DFT results

formula & space group & method & result \\
\hline
VWSn & I4/mmm & GGA-PBEsol & bulk modulus 155 GPa \\
W2Pd & P4/nmm & GGA-PBEsol & elastic stiffness c33 409.4 GPa; elastic stiffness c44 109.2 GPa; VRH Poisson's ratio 0.361; longitudinal acoustic velocity (polycrystalline average) 4.872 km s⁻¹; polycrystalline shear wave velocity 2.271 km s⁻¹; Debye temperature ΘD from the average sound velocity 306.9 K \\